According to r²SCAN, cubic Cu3Sn2Si3P6 (space group I-43m) has an E_form of -0.14 eV per atom.

According to rev-vdW-DF2, hexagonal Rh3InBi2 (space group P-6m2) has a volume per atom of 20.8 Å3/atom.

According to r²SCAN, a (11-22)-oriented trigonal ScTi2Ru3 surface (space group P-3m1) has a work function Φ of 3.68 eV.

According to r2SCAN+U, a (010)-oriented orthorhombic BaNiO2 surface (space group Cmcm) (NM calculation) has an ionization potential (IP) of 2.13 eV.

According to an optimally tuned hybrid (PBE-based, with a spin-orbit correction), hawleyite (cadmium sulfide) has a theoretical band gap indirectness (E_dir − E_g) from the optimally tuned hybrid of 0.00 eV.

At the the RPA on the rivals' mixture (on r2SCAN's orbitals) level, trigonal Ni2MnS3 (space group P-3m1) shows a RPA energy with respect to decomposition products of 29 meV per atom.

At the anisotropic Eliashberg theory in r2SCAN level, orthorhombic zirconium monogermanide (space group Cmcm) (spin-orbit: if heavy) shows a superconducting transition temperature from anisotropic Eliashberg theory in r2SCAN, including any correction for spin-orbit coupling of 0.0 K.

At the r²SCAN level, tetragonal MoTc6Ge (space group P4/mmm) shows a mass per unit volume of 10.85 g/cc, a cohesive energy of the solid of 5.84 eV per atom and a N(E_F) of 0.603 per eV per atom.

At the r2SCAN+rVV10, harmonic level, orthorhombic ordered In0.2Al0.8N (space group Cmc2_1) shows a lowest Γ-point optical phonon frequency (r2SCAN, negative if imaginary) of 138 1/cm, a highest zone-centre mode frequency from r²SCAN, neglecting LO–TO splitting of 801 1/cm, a lowest cell-doubling phonon frequency (r2SCAN, negative if imaginary) of 82 1/cm, a softest unstable phonon frequency calculated with the r2SCAN functional (negative, or 0 if there is none) of 0 1/cm, a maximum phonon frequency (r2SCAN) of 873 1/cm and an average phonon frequency (r2SCAN) of 491 1/cm.

According to r2SCAN+rVV10, orthorhombic CdAl2Te4 (space group Pmm2) has a volume per atom of 32.4 Å3/atom.

At the r2SCAN with the gap of HSE06, with independent particles level, cubic Ba2AuSb (space group Fm-3m) shows a film k at 365 nm of 2.69 and a Re(ñ) of the film at 365 nm of 1.67.

According to r²SCAN, a (0001)-oriented trigonal MgMo2N2S2 surface (space group P-3m1) has an ionization potential (IP) of 4.91 eV.

At the PBEsol, with the gap widened to HSE06's level, orthorhombic RbAuS (space group Cmcm) (carriers: holes) shows an electronic part of the relative permittivity after widening the bandgap to that of HSE06 of 4.0 and a static permittivity ε_s (HSE06-corrected band gap) of 9.8.

According to r²SCAN, O3-NaRhO2 has a magnetization M of 0.00 μB per atom.

According to HSE06, monoclinic tin dioxide (space group C2/m) has a theoretical smallest direct gap of 3.04 eV. Measurements on SnO2 (rutile, P42/mnm) find a band gap of 3.62 eV (298 K).

According to HSE06, cubic barium iodide (space group Pa-3) has an E_form of -1.99 eV per atom. Measurements on BaI2 (PbCl2 type, Pnma) find a formation enthalpy of -605 kJ/mol.